Computed values

- Ge2SeS, 2D form: PET-OMAD-S (machine-learned potential) alloy formation energy referenced to the corresponding GeSe and GeS sheets 4.289 meV atom⁻¹